Simulation summary

## Mo3Cu4Al4 in Cm, Co substituting for Cu (site 4 of 4), 1 in 12
HSE06 results
substitution energy: 0.54 eV

## CsTi5Se8 in C2/m, Br substituting for Se (site 3 of 4), 1 in 16
LDA results
remark: doubtful: it includes the strain energy of another functional's geometry
substitution energy: -0.22 eV

## Ag3AsO4 in P-43n, Zn substituting for Ag, 1 in 12
r2SCAN results
substitution energy: -1.72 eV

## Ti3Al in I4/mmm, Zn substituting for Al, 1 in 9
HSE06 results
substitution energy: 0.73 eV